Calculated properties

At the DFT (r2SCAN) level, UPt in Cmcm shows a states at the Fermi level per eV per atom of its element (U 6d) of 0.53, a states at the Fermi level per eV per atom of its element (U 5f) of 1.44 and a states at the Fermi level per eV per atom of its element (Pt 5d) of 0.18.
According to DFT (r2SCAN), CoInNbS3 in P21/m has a plasma frequency of 0.40 eV, a rms Fermi velocity of 1.18 ×10⁵ m/s, a resistivity times mean free path of 404 ×10⁻¹⁶ Ω m², a lowest plasma frequency of 0.27 eV, a highest plasma frequency of 0.50 eV and a resistivity times mean free path along best axis of 266 ×10⁻¹⁶ Ω m².
According to r2SCAN + spin-orbit coupling, Rb2PtCl4F2 in I4/mmm has a valence spin splitting of 0.00 meV, a valence spin splitting coefficient α of 0.00 eV Å, a conduction spin splitting of 0.00 meV and a conduction spin splitting coefficient α of 0.00 eV Å.
At the r2SCAN+rVV10 level, orthorhombic RbLaSiS<sub>4</sub> in Pnma shows an elastic constant (C44) of 2.3 GPa, an elastic constant (C55) of 7.4 GPa and an elastic constant (C66) of 12.7 GPa.
According to r2SCAN+rVV10, monoclinic C<sub>5</sub>H<sub>11</sub>NO<sub>2</sub>S in C2/c has an energy of formation of -0.38 eV/atom.
At the DFT (r2SCAN) level, antiperovskite Ni<sub>3</sub>PdN shows a Curie temperature of 241 K, a mean field temperature of 287 K, a Curie Weiss temperature of 249 K and a magnon bandwidth of 995 meV.
At the DFT (r2SCAN) level, monoclinic Mg<sub>2</sub>PdSn<sub>2</sub> in C2/m shows a plasma frequency of 4.35 eV, a rms Fermi velocity of 6.88 ×10⁵ m/s, a resistivity times mean free path of 19.7 ×10⁻¹⁶ Ω m², a lowest plasma frequency of 3.23 eV, a highest plasma frequency of 5.48 eV and a resistivity times mean free path along best axis of 13.8 ×10⁻¹⁶ Ω m².
At the DFT (r2SCAN) level, cubic Ba<sub>4</sub>SrSb<sub>3</sub>O<sub>12</sub> in Im-3m shows a colour CIELAB (L*) of 37, a colour CIELAB (a*) of 0.00, a colour CIELAB (b*) of -5 and a colour CIELAB (C*) of 5.